First-principles data

- Ba2BC2 (space group I4/mmm): DFT (PBE) mass per unit volume 4.82 g cm⁻³, ΔE vs. competing phases 330 meV/atom, cohesive energy of the solid 4.97 eV atom⁻¹, density of states at the Fermi level 0.64 per eV per atom
- ReO3-type CaHfF6: a fit to the RPA's screening (on r²SCAN's bands) inverse screening radius 1.33 Å⁻¹
- Cs3InH6 (space group No. 12): r2SCAN meta-GGA mass per unit volume 3.92 g cm⁻³, ΔE vs. competing phases 28 meV/atom, cohesive energy of the solid 2.03 eV atom⁻¹
- WCrSi (space group No. 63): r2SCAN meta-GGA maximum local moment m_max 1.12 μB, μ0M 0.00 T, abs((N_↑ − N_↓)/(N_↑ + N_↓)) at EF 0.0 %, energy gain of the FM state over the most stable alternative spin configuration -34 meV per magnetic atom
- Sr4Co3O9 (space group No. 44): r²SCAN+U mass per unit volume 5.48 g cm⁻³
- Ni3HgSnS2 (space group No. 166): r2SCAN meta-GGA bulk modulus B 87 GPa
- Ba4XeF14 (space group No. 79): HSE06 hybrid DFT theoretical min. direct gap 4.26 eV, theoretical fundamental gap including spin–orbit effects 3.94 eV, mass per unit volume 4.88 g cm⁻³, ΔE vs. competing phases 40 meV/atom
- NaFeRh2O8 (space group No. 13): r²SCAN+U (remark: the magnetic order is undecided) magnetization M 0.0 μB/atom
- lithium orthoantimonate (Li3SbO4) (space group No. 65): r2SCAN meta-GGA bulk modulus B 98 GPa
- Na5NiO2S (space group No. 123): r2SCAN meta-GGA enthalpy of formation -1.2 eV atom⁻¹
- CeMgAg2 (space group No. 225): DFT (PBE) shear modulus μ 7 GPa, Young's modulus E 20 GPa
- Y2ZrO5 (space group No. 15): r2SCAN meta-GGA volume per atom 14 Å³ per atom